Calculated properties

formula  space group  case  method  remark  calculated band gap Eg [eV]  measured
trigonal Mg-Sc-Cu-Ga compound MgScCu2Ga2  P-3m1, No. 164  -  r2SCAN  -  0.0  -
SnZnSe2  P63mc  sheet, 3 layers  r²SCAN-L  doubtful: the gap is so narrow that the bands may be crossed or inverted  0.1  -
monoclinic niobium rhenium selenide (Nb3ReSe8)  Cm, No. 8  freestanding sheet, 1 monolayer  HSE06+D3(BJ)  -  0.6  -
L12 Pt3In  Pm-3m  (311) surface, 4.8 Å film  HSE06  -  0.0  bulk Pt3In (Cu3Au type, Pm-3m): band gap 0 eV (a metal, no gap)